{"formula": "WSi2", "sg": "I4/mmm", "case": "Si on W's site paired with one W vacancy", "xc": "r²SCAN", "remark": "not checked against measurements; a lower path may exist", "migration volume along c [Å3]": 15.4, "harmonic TST attempt frequency (Vineyard) for hops along c [THz]": 17, "magnitude of the imaginary frequency at the saddle point along c [THz]": 1.8}
{"formula": "orthorhombic Al₃Ni₅", "sg": "Cmmm", "case": "Alᵢ center, axes labelled so that a is shorter than b", "xc": "r²SCAN", "remark": "not checked against measurements; its lowest form is Al on Ni's site plus Ni interstitial; a lower path may exist; the path runs obliquely to this direction", "migration volume along c [Å3]": 1.4, "harmonic TST attempt frequency (Vineyard) for hops along c [THz]": 43}